Calculated properties

[r2SCAN] ScZr3 (P-6m2, no. 187): density of states within about 0.2 eV of the Fermi level = 1.019 states/eV per atom, mean Fermi velocity = 2.434 10⁵ m/s, Drude plasma energy (mean over directions) = 2.870 eV, Drude plasma energy (in the basal plane) = 3.203 eV, Drude plasma energy (along c) = 2.046 eV, resistivity times mean free path, ρλ (mean over directions) = 20.47 10⁻¹⁶ Ω m²
[HSE06+D3(BJ)] TiZrPtS6 (P3m1, no. 156): bulk modulus = 53 GPa
[HSE06] RbSr2Ca3 (P4/mmm): density of states within about 0.2 eV of the Fermi level = 0.946 states/eV per atom
[MS-PBEl] Rh2Ni3 (Immm, no. 71), under biaxial strain of -1.5% in the (100) plane: density of states within about 0.2 eV of the Fermi level = 1.127 states/eV per atom, spin polarisation near the Fermi level = -39.77 %, largest spin moment on one atom = 0.890 μB
[HSE06] TiTaPtAl5 (P4/mmm, no. 123): density of states within about 0.2 eV of the Fermi level = 0.508 states/eV per atom
[HSE06] InAl4AsSb4 (R3m, no. 160), under uniaxial strain of +1.5% in the [11-20] direction, other dimensions fixed: theoretical band gap = 0.46 eV
[r2SCAN] Cs2KMoBr3F3 (Fmm2, no. 42): highest zone-centre vibration of the computed cell = 469.9 cm⁻¹
[MACE-MPA-0 (machine-learned potential)] ZrFe4Au (F-43m, no. 216), under biaxial strain of -1.5% in the (001) plane: energy relative to the unstrained cell = 5.576 meV/atom, mean in-plane stress, positive in tension = -4.264 GPa
[r2SCAN] LuCuGa (P63/mmc, no. 194): formation energy = -0.55 eV per atom
[PBEsol] β-TeO3, [0001] axis strained uniaxially by -1.5%: energy relative to the unstrained cell = 1.524 meV/atom, uniaxial stress, positive in tension = -2.719 GPa
[PBEsol] AuCu4Pd (F-43m, no. 216): Poisson's ratio (Hill average) = 0.354, longitudinal speed of sound in a polycrystal = 4.528 km/s, transverse speed of sound in a polycrystal = 2.153 km/s, elastic Debye temperature = 308.2 K
[PBEsol0+SOC] LiCa2AgF6 (R3): theoretical band gap = 5.79 eV
[LDA] LuInN2 (I41/amd, no. 141): mean electron effective mass = 0.16 electron masses
[LDA] Zr2InAl (P4/mmm, no. 123), biaxially strained by +1% in the (100) plane, cell otherwise fixed: density of states within about 0.2 eV of the Fermi level = 0.725 states/eV per atom, mean Fermi velocity = 3.905 10⁵ m/s, energy relative to the unstrained cell = 3.165 meV/atom, mean in-plane stress, positive in tension = 2.532 GPa
[HSE06] Li2VI3F (Immm, no. 71): density = 4.121 g/cm³, mean distance to the nearest neighbour = 2.575 Å, lattice constant a = 4.079 Å, lattice constant b = 5.698 Å, lattice constant c = 16.11 Å, mean distance from the Li site to its 7 nearest neighbours = 3.319 Å
[WC] AgBiW2O8 (I-4): volume = 13.4 Å³ per atom
[PBEsol] Ga5PAs4 (I-4m2): hole mass (harmonic mean over directions) = 0.098 m_e, shear modulus (Hill average) = 45.04 GPa, Young's modulus (Hill average) = 111.8 GPa, elastic constant C11 = 140.3 GPa, elastic constant C12 = 25.05 GPa
[r2SCAN+D4] Mg3AlGaS6 (R3m, no. 160): theoretical smallest direct gap = 0.765 eV
[HSE12] Cu3Ag (I4/mmm, no. 139): theoretical band gap = 0.00 eV
[PBEsol] MgZnS2 (Cm, no. 8): mean electronic relative permittivity = 5.029, long-wavelength refractive index (mean over directions) = 2.243
[PBEsol] Mg3AgCu2 (P4/mmm, no. 123): density of states within about 0.2 eV of the Fermi level = 0.302 states/eV per atom, shear modulus (Hill average) = 31.34 GPa, Young's modulus (Hill average) = 82.56 GPa, elastic constant C11 = 88.53 GPa, elastic constant C12 = 72.75 GPa, elastic constant C13 = 65.58 GPa
[r2SCAN] Sr2YAgF8 (I4/mmm): lowest optical phonon at the zone centre (negative if imaginary) = 73.82 cm⁻¹, mean electronic relative permittivity = 2.350, long-wavelength refractive index (mean over directions) = 1.533, birefringence (extraordinary less ordinary index) = -0.008
[PBEsol+DMFT] NiSn4 (Fmmm): largest lasting moment of a d shell in the paramagnet = 0.040 μB, largest instantaneous moment of a d shell = 0.945 μB, mass enhancement of the quasiparticles = 1.077
[r2SCAN] InGaBP3 (P63mc, no. 186), biaxially strained by -3% in the (0001) plane, cell otherwise fixed: mean distance to the nearest neighbour = 2.181 Å, shortest distance from Ga to its first shell of neighbours = 2.277 Å, longest distance from Ga to its first shell of neighbours = 2.280 Å